DFT results

| crystal | system | functional | remark | relative energy with respect to AbA BaC stacking [meV per unit cell] | interlayer distance between facing atomic planes [angstrom] |
|---|---|---|---|---|---|
| antiparallel bilayer of CdI2-type ZnCl2 on H-MoTe2 in AbA AcB stacking | stacking listed bottom to top, anions in uppercase, layers strained to a common in-plane lattice constant | rev-vdW-DF2 | not checked against measurements; sensitive to the choice of valence shells | 53.36 | 3.893 |